Cd2Y2RbKAs4 (Cm), -1.5% biaxial strain in the (001) plane by PET-OMAD-S+D3(BJ) (machine-learned potential) → energy relative to the unstrained cell 3.003 meV/atom, mean in-plane stress, positive in tension -1.335 GPa